DFT results

interface between a-Hf0.5La0.5O1.27N0.32 and InSb by DFT (r2SCAN) (remark: a learned potential made the glass; this method failed its lab check) => insulator density 7.418 g/cm3, gate dielectric optical permittivity ε_opt 4.586
interface between a-Ga2Hf2O7 and Si3Ge by DFT (r2SCAN) (remark: a learned potential made the glass; this method failed its lab check) => insulator density 7.171 g/cm3, gate dielectric optical permittivity ε_opt 3.766
interface between a-MgO0.61N0.26 and Si3Ge by DFT (r2SCAN) (remark: a learned potential made the glass; this method failed its lab check) => insulator density 2.766 g/cm3, gate dielectric optical permittivity ε_opt 3.708
amorphous P0.7Hf0.3O2.35 on GaN by DFT (r2SCAN) (remark: a learned potential made the glass) => insulator density 3.306 g/cm3, gate dielectric optical permittivity ε_opt 2.277
interface between a-GeO2 and SiGe by DFT (r2SCAN) (remark: a learned potential made the glass; this method failed its lab check) => insulator density 3.559 g/cm3, gate dielectric optical permittivity ε_opt 2.553
interface between a-La0.8Ti0.2O1.6 and 4H-SiC by DFT (r2SCAN) (remark: a learned potential made the glass) => insulator density 5.736 g/cm3, gate dielectric optical permittivity ε_opt 4.230
interface between a-Sn0.6Ta0.4O2.2 and 4H-SiC by DFT (r2SCAN) (remark: a learned potential made the glass) => insulator density 6.333 g/cm3, gate dielectric optical permittivity ε_opt 3.767
interface between a-Zr0.7La0.3O1.59N0.18 and 4H-SiC by DFT (r2SCAN) (remark: a learned potential made the glass) => insulator density 5.484 g/cm3, gate dielectric optical permittivity ε_opt 4.589